At the DFT-HSE06 level, a (100) slab of Hg2CdSTe2 in Imm2 (slab thickness = 8.9 Å) shows a conduction band minimum below the vacuum level of 4.37 eV. According to HISS, a (001) slab of germanium dioxide in C2/m (slab thickness = 10.5 Å) has a conduction band minimum below the vacuum level of 4.75 eV. According to BLYP+D3, a (100) slab of Al5P4Sb in I-4 (slab thickness = 17.7 Å) has a conduction band minimum below the vacuum level of 3.74 eV. According to DFT-PBEsol, the (10-10) surface of CsH in P63/mmc (11.2 Å film) has a conduction band minimum below the vacuum level of 0.51 eV. At the HISS+SOC level, a sheet of Sb4S2SeTe3 in Cm (2 layers) (remark: doubtful) shows a conduction band minimum below the vacuum level of 6.05 eV. According to DFT-r2SCAN, a 2D sheet of ZnSnSe2 in P6_3mc (3 layers thick) (remark: doubtful) has a conduction band minimum below the vacuum level of 6.40 eV. At the DFT-HSE06 level, a (101) slab of W2Ca3N6 in I4/mmm (slab thickness = 7.6 Å) shows a conduction band minimum below the vacuum level of 3.02 eV. According to HSEsol, a (11-20) slab of SnPb3MgS5 in R3m (slab thickness = 8.1 Å) (remark: doubtful: the cells may differ in a second way, such as a distortion that only some of them made, so their differences needn't come from the stated change) has a conduction band minimum below the vacuum level of 3.02 eV. According to DFT-r2SCAN, a (100) slab of vanadium(III) oxyfluoride in P4_12_12 (slab thickness = 9.2 Å) has a conduction band minimum below the vacuum level of 5.07 eV. At the DFT-PBEsol level, a (010) slab of La4N2SSe2 in C2/m (slab thickness = 6.0 Å) shows a conduction band minimum below the vacuum level of 3.20 eV. At the HISS level, the O_F defect (site 1 of 3) in a sheet of In3SeF7 (substituted fraction x = 1/21) (remark: doubtful) shows a conduction band minimum below the vacuum level of 7.87 eV. At the DFT-HSE06 level, a (010) thin film of Cu2Ag2TeO6 (approximately 9 Å thick, indexed in the ordered unit cell, with Zn on the outermost Cu sites) shows a conduction band minimum below the vacuum level of 3.65 eV. At the DFT-r2SCAN level, the (110) surface of In2NAs in Pmc21 (10.1 Å film) shows a conduction band minimum below the vacuum level of 4.51 eV. According to HISS, the (010) surface of K2Li2ThS4 in C2/m (6.2 Å film) has a conduction band minimum below the vacuum level of 1.32 eV. According to HISS+SOC, a 2D sheet of Mo3W2S9Se in Cm (2 layers thick) (remark: doubtful) has a conduction band minimum below the vacuum level of 4.11 eV. At the PBEsol+D3(BJ) level, the (10-11) surface of Na2Li2PbSb2 in R-3m (8.4 Å film) shows a conduction band minimum below the vacuum level of 3.28 eV. According to DFT (LDA), a 2D sheet of In2Po5 in C2/m (2 layers thick) has a conduction band minimum below the vacuum level of 4.07 eV. According to vdW-DF-cx, a (001) slab of BiRhSe in P2_13 (slab thickness = 12.6 Å) has a conduction band minimum below the vacuum level of 4.48 eV. At the DFT-r2SCAN level, a (100) slab of Sc4YN5 in I4/m (slab thickness = 10.8 Å) shows a conduction band minimum below the vacuum level of 2.91 eV. At the MS-B86bl level, a (11-20) slab of Al2InPSb2 in P3m1 (slab thickness = 8.5 Å) shows a conduction band minimum below the vacuum level of 3.90 eV. At the DFT-HSE06 level, a (010) slab of NbAgCs2S4 in Fddd (slab thickness = 10.6 Å) shows a conduction band minimum below the vacuum level of 2.81 eV. According to HSEsol, a (100) slab of HgCd4S4Te in Imm2 (slab thickness = 8.5 Å) has a conduction band minimum below the vacuum level of 4.20 eV. At the DFT-PBEsol level, a (10-11) slab of Mg2CaP2O8 in P-3 (slab thickness = 11.5 Å) shows a conduction band minimum below the vacuum level of 2.25 eV. At the OFR2 level, a (001) film of SrCo4Ge6 (about 8 Å thick (on the ordered crystal's own axes)) shows a conduction band minimum below the vacuum level of 4.26 eV. At the vdW-DF-C09 level, a (110) slab of TaYN2O in Pmc2_1 (slab thickness = 9.0 Å) shows a conduction band minimum below the vacuum level of 2.74 eV. At the DFT-HSE06 level, a neutral O vacancy (1-fold site) in a sheet of CoTeMoO6 (36-atom cell) (remark: not the ground state; doubtful) shows a conduction band minimum below the vacuum level of 4.28 eV. At the DFT-r2SCAN level, a 2D sheet of silicon phosphide shows a conduction band minimum below the vacuum level of 4.16 eV. According to DFT-r2SCAN, a (010) slab of LuSeO3F in P2_1/m (slab thickness = 3.4 Å) has a conduction band minimum below the vacuum level of 2.33 eV. According to r2SCAN+rVV10, a (11-20) slab of PbMgS2 in R-3m (slab thickness = 3.9 Å) has a conduction band minimum below the vacuum level of 2.51 eV. According to TM, a (100) slab of HgMgSe2 in Pna2_1 (slab thickness = 7.4 Å) has a conduction band minimum below the vacuum level of 4.16 eV. According to DFT (LDA), a (100) slab of ZnMgO2 in Pmma (slab thickness = 10.6 Å) has a conduction band minimum below the vacuum level of 3.21 eV. According to DFT-r2SCAN, the (001) surface of KAl2NbO6 in C2/c (5.7 Å film) has a conduction band minimum below the vacuum level of 1.93 eV.